Simulation summary

With PBEsol, we obtain for the band of the O-H stretch of OH bonded to Si (2 modes per cell) at the reacting site before the step O-H* + SiMe3(NC4H8) → O-SiMe2(NC4H8)* + CH4 on amorphous SiO2 with 4.1 OH per nm² (1.5 nm² cell) (remark: not checked against measurements; one small patch, and a learned potential made the glass) an infrared intensity (per cell, field normal to the surface) of 120 km/mol.